compound	system	functional	d_min(S–Mo), q = -2 [Å]	S dopant offset from the lattice site at q = -2 [Å]
C40 molybdenum disilicide	sulfur dopant on a silicon site	DFT-r2SCAN	2.39	0.33